Calculated properties

compound & system & functional & length of the longest Ru-C bond within the adsorbed species [Å] & length of the longest C-O bond within the adsorbed species [Å] & length of the longest Ru-O bond within the adsorbed species [Å] & longest C-C bond length in the adsorbate [Å] & C–F bond length in the adsorbate [Å] \\
\hline
Ru(hfac)2(CO)2 adsorbed on Ru(0001) precovered with 15.7 Zn per nm² & 1.59 nm² cell, hfac: hexafluoroacetylacetonate & rev-vdW-DF2 & 1.88 & 1.27 & 2.08 & 1.54 & 1.35 \\